Calculations on an O atom (of a hydroxyl; neighbours Zn at 2.12 Å (which has 3 O), In at 2.18 Å (5 O), In at 2.32 Å (5 O); H at 0.967 Å; 0.97 Å from the defect) at interstitial H (charge -1; as a hydroxyl; nearest metals In at 2.5 Å, Zn at 2.6 Å, In at 2.8 Å, Zn at 2.8 Å and Zn at 2.8 Å) in InGaZnO4 (amorphous, low density, 4.75 g/cm³) with LAK ΔSCF on r2SCAN geometries (remark: a learned potential made the glass; metals trap two of the electrons, and in HSE06 such forms are almost never as stable as charge +1; includes a lasting rearrangement of the glass; without the cell's charged background, about 0.2 eV higher per unit of positive charge) yield a core-level O 1s binding-energy shift (relative to its element's mean in the defect-free film) of 1.56 eV.